[r2SCAN+D3(BJ)] Ga2NAs (Pm), neutral Ga vacancy (site 3 of 6), 24-atom cell, from the pure elements: defect formation energy = 2.04 eV
[PBEsol+DMFT] BaSrTiMnSe6 (P3m1): largest lasting moment of a d shell in the paramagnet = 2.973 μB, largest instantaneous moment of a d shell = 3.240 μB
[HSE06 hybrid DFT] Sc8Te (P-62m), neutral interstitial B atom (B_i), supercell size: 27 atoms: density of states within about 0.4 eV of the Fermi level = 0.709 states/eV per atom
[HSE06 hybrid DFT] Lu2Si2O7 (lutetium pyrosilicate) (C2/m), Ir-for-Lu substitution (Ir_Lu), site fraction 1/6: substitution energy = 9.34 eV
[r2SCAN+rVV10+SOC] BaCaS2 (P63/mmc), (11-20) surface, 8.3 Å film: ionization potential = 4.16 eV
[WC] Ti2MoSb (P4/mmm), (110)-oriented surface, t_film = 12.0 Å: computed band gap = 0.00 eV
[r2SCAN+rVV10] keithconnite (Pd20Te7), I-for-Te substitution (I_Te) (12-fold site), site fraction 1/14: density of states within about 0.4 eV of the Fermi level = 0.438 states/eV per atom
[PET-OMat-S (machine-learned potential)] Mn2CoAl (F-43m), Si-for-Co substitution (Si_Co), site fraction 1/8: substitution energy = 0.45 eV
[r2SCAN meta-GGA] W4MoO12 (I4/mmm), neutral O interstitial, 34-atom cell: largest shift of a host atom = 0.836 Å
[r2SCAN+D3(BJ)-ATM+SOC] Ca2Rh (Fm-3m), (111) surface, 15.7 Å film: surface energy = 0.69 J/m²
[DFT (PBEsol)] BaTiO3 (barium titanate) (C2/m): energy of formation = -3.10 eV per atom [observed: BaTiO3 (P4mm): formation enthalpy -1659.8 kJ/mol, or -3.4405 eV/atom (298 K)]
[r2SCAN meta-GGA] HfNi4Au (F-43m), neutral missing Ni atom (v_Ni), 24-site supercell, all Δμ = 0 relative to the elemental phases: defect formation energy = 1.55 eV
[DFT-LDA] Au3InSnBi (R3), neutral Bi self-interstitial (Bi_i), supercell size: 24 atoms (remark: doubtful: the cells may differ in a second way, such as a distortion that only some of them made, so their differences needn't come from the stated change): density of states within about 0.4 eV of the Fermi level = 0.402 states/eV per atom
[GW (G0W0@r2SCAN)] wurtz-stannite Cu2CdSiS4, Ta-for-Cd substitution (Ta_Cd), site fraction 1/4: computed widest gap near the Fermi level = 0.710 eV, computed gap between filled and empty levels = 0.516 eV [observed: undoped Cu2CdSiS4 (wurtz-stannite, Pmn21): band gap 2.45 eV (300 K, indirect)]
[r2SCAN meta-GGA] HfTi2VSi8 (P1), neutral Si vacancy (next to 2 Hf, 2 Si and 4 Ti), 36-atom cell: mean outward shift of the defect site's first shell of neighbours = -0.060 Å, largest shift of a host atom = 0.479 Å
[DFT (PBEsol)] BaRhIrSn2 (I-4m2): bulk modulus = 78 GPa
[r2SCAN meta-GGA] Hf5NbRu6 (Immm), (001)-oriented surface, t_film = 20.3 Å: work function = 4.33 eV
[r2SCAN+SOC] ordered Sn0.25Ge0.75 (Cmcm), (001)-oriented surface, H-capped slab of thickness 6.3 Å: electron affinity = 3.37 eV
[BEEF-vdW] Zr6RuS (P-1): density of states within about 0.4 eV of the Fermi level = 0.782 states/eV per atom
[HSE06 hybrid DFT] Zr2NbSi2 (P4/mbm), Mn-for-Nb substitution (Mn_Nb), site fraction 1/6: density of states within about 0.4 eV of the Fermi level = 0.365 states/eV per atom, spin polarisation near the Fermi level = -5.95 %, net spin moment of the cell = 4.049 μB, largest spin moment on one atom = 4.283 μB
[DFT (PBEsol)] Cu5Al2Si (I4/mmm) (remark: without LO-TO splitting): top optical phonon = 381 cm⁻¹
[r2SCAN meta-GGA] ZrTi2N (Cmmm), neutral missing Zr atom (v_Zr), 36-site supercell, all Δμ = 0 relative to the elemental phases: defect formation energy = 4.61 eV
[r2SCAN meta-GGA] Ba5Ca (P4/mmm), (101) surface, 13.7 Å film: density of states within about 0.2 eV of the Fermi level = 1.523 states/eV per atom
[r2SCAN+rVV10] MoCrC2 (P-3m1), Mn-for-Cr substitution (Mn_Cr) (site 1 of 2), site fraction 1/8: density of states within about 0.4 eV of the Fermi level = 0.459 states/eV per atom